Calculated properties

[HSE12s] Mo2CrPtN in P4/mmm (remark: doubtful): magnetic moment = 0.14 μB per atom
[GGA-PBEsol] orthorhombic Cu3MnSe2S2 in Cmm2: magnetic moment = 0.25 μB per atom
[HSE] tetragonal TiFeN in P4/nmm, spiral magnetic structure, 90° turn angle: magnetic moment = 0.00 μB per atom
[HSE] trigonal MnIr3Al2 in P-3m1: magnetic moment = 0.74 μB per atom
[HSE06+D3(BJ)] C4H16Cl4FeN2 in P21/c, at 1.5 GPa: magnetic moment = 0.15 μB per atom
[r²SCAN] cubic Ba2SrMnO6 in Fm-3m: magnetic moment = 0.10 μB per atom
[r2SCAN+rVV10] tetragonal MnPdP in P4/nmm: magnetic moment = 1.33 μB per atom
[HSE06+D3] α-O in C2/m, +2% uniaxial strain along [010] (remark: doubtful: a reported test of magnetic order or of stability may not show what is said of it): magnetic moment = 1.00 μB per atom
[r2SCAN+rVV10] tetragonal Pb2CoO2Cl2 in I4/mmm: magnetic moment = 0.41 μB per atom
[GGA-PBEsol] tetragonal Ba2Fe2O5 in P4/mmm, parallel spins: magnetic moment = 0.75 μB per atom
[HSE] tetragonal MnNb2O6 in P42/mnm, at the lattice parameters of CuNb2O6: magnetic moment = 0.56 μB per atom
[LDA] Cs2KVBr6 in Fm-3m, on the lattice of Cs2KVCl6: magnetic moment = 0.20 μB per atom
[MS-PBEl] rhombohedral GdNi4Ga2Al in R-3m: magnetic moment = 0.89 μB per atom
[MN15-L] cubic Co7In in Fm-3m, at 5 GPa: magnetic moment = 1.56 μB per atom
[r2SCAN+D3(BJ)] triclinic C10H12Br2CuN4O2 in P-1, at 2 GPa: magnetic moment = 0.03 μB per atom
[GGA-PBEsol] hexagonal TaWMo2Co12 in P-6m2: magnetic moment = 0.15 μB per atom
[r²SCAN] trigonal Eu2MgH6 in P-3m1: magnetic moment = 1.56 μB per atom
[OFR2] rhombohedral NiGaF6 in R-3, FM state: magnetic moment = 0.12 μB per atom
[GGA-PBEsol] Cr4Zn2CAs in P-3m1: magnetic moment = 0.09 μB per atom
[r²SCAN] tetragonal Fe2Rh8Zn2SnPb3 in I4/mmm, -0.8% [001] uniaxial strain: magnetic moment = 0.52 μB per atom
[LAK] tetragonal Sr2FeTaO6 in P4/mmm, under biaxial strain of +3% in the (001) plane, other dimensions fixed: magnetic moment = 0.50 μB per atom
[r2SCAN+D3(BJ)] C8H12Cl4N4O2V2 in P-1: magnetic moment = 0.06 μB per atom
[vdW-DF2] cubic TiMnFe4 in F-43m (remark: doubtful): magnetic moment = 1.65 μB per atom
[GGA-PBEsol] orthorhombic CrGa2Sb2 in Ibam: magnetic moment = 0.39 μB per atom
[PBEsol+SOC] orthorhombic CrPt in Pmma, biaxially strained by -3% in the (001) plane: magnetic moment = 0.00 μB per atom
[mBJ] rhombohedral Ba2LaRuO6 in R-3, +3% [0001] uniaxial strain: magnetic moment = 0.30 μB per atom
[HSE] trigonal VTe2 in P-3m1: magnetic moment = 0.51 μB per atom
[LAK] monoclinic ScVTa2O8 in P2: magnetic moment = 0.17 μB per atom
[r2SCAN+SOC] cubic CrCd3 in Pm-3m (remark: not the ground state): magnetic moment = 1.02 μB per atom
[LDA] cubic Cs2RbCoO6 in Fm-3m (remark: doubtful: the run may have ended in a false, metastable or unconverged electronic or spin state): magnetic moment = 0.13 μB per atom
[r²SCAN] monoclinic Sr2Fe2Ti4O13 in C2/m: magnetic moment = 0.00 μB per atom
[HSE03] trigonal Co3Pd2Ge3 in P3m1, at the lattice parameters of Co3Pd2Ni3: magnetic moment = 0.58 μB per atom